Simulation summary

At the GGA-PBE level, a two-dimensional crystal of Pt3ZrSeS7 (remark: doubtful: the cell and its end members may not have kept one structure) shows an energy of mixing from Pt4SeS7 and Zr4SeS7 as such sheets of 60.48 meV/atom.